Simulation summary

As₃Ca₆O₂ (Fmmm, no. 69), Ge_{As} defect (8-fold site), 1 of 9 replaced
functional: DFT-HSE06
average DOS within approximately ±0.4 eV of the Fermi level: 0.401 states/eV per atom

EuPt4In (F-43m), K substituting for Eu, 1 in 4
functional: r2SCAN-L
average DOS within approximately ±0.4 eV of the Fermi level: 1.222 states/eV per atom
spin polarisation in the vicinity of the Fermi level: 69.29 %
net magnetic moment of the simulation cell (spin only): 19.89 μ_B
max. atomic spin moment ms: 6.384 μ_B